- bare tungsten(110), reaction [C5H7O2]* + HfCp(OMe)3 → OMe* + [C5H7O2]Hf(C5H5)(OMe)2* (HfCp(OMe)3 = (cyclopentadienyl)trimethoxohafnium) at a full inhibitor layer of acetylacetone (enol) (bound by Hacac → C5H7O2* + ½ H2; 2.7 per nm²), slab cell with a surface area of 1.48 nm²: r2SCAN+rVV10 net Bader charge of the reacting W atom at the TS 0.44 e, net Bader charge of the reacting Hf atom at the TS 2.54 e